First-principles data

Al on Zn's site with added H near the interface of amorphous HfO2 on amorphous InGaZn4O7, 0.1 Å into the amorphous InGaZn4O7 from interface 1
functional: hybrid DFT (HSE06)
remark: one site in one model
net spin moment (charge state +2): 0.00 μB

amorphous phase of In-Ga-Zn-O with 1:1:2 cation stoichiometry, Ga atom (bonded to 4 O at 1.82 to 1.84 Å), defect-free, quenched sample 4
functional: HSE06 on r2SCAN geometries
remark: such values missed their lab check; a learned potential made the glass; the sign means little, as η is near 1
quadrupole coupling C_Q of ⁷¹Ga: 7.0 MHz

gaseous Zr(GeH3)Cl3⁻, doublet, anion of: trichloro(germyl)zirconium
functional: ωB97X-D3(BJ)
zero-point energy: 0.687 eV
lowest harmonic wavenumber: 41 cm-1
highest harmonic wavenumber: 2039 cm-1

hydroxylated m-HfO₂(1̄11) slab with 2.3 singly coordinated and 2.3 bridge-bonded OH groups per nm² of surface, surface Hf atom (bonded to 7 O; 1.8 Å below the adsorbate-free surface's top heavy atom) beside reacted CF3COOH (split into C2F3O2 (on Hf) and H (on O)), coverage 0.76 per nm²
functional: r2SCAN ΔSCF on r2SCAN+rVV10 geometries
remark: its lab check passed, but had no case like this; other products may be lower; less sure for a transition metal in a compound
core-level Hf 4f7/2 binding-energy shift (relative to the substrate's own line): 0.18 eV
initial-state part of the Hf 4f7/2 shift (relative to the substrate's own line): 0.07 eV
final-state (screening) part of the Hf 4f7/2 shift (relative to the substrate's own line): 0.11 eV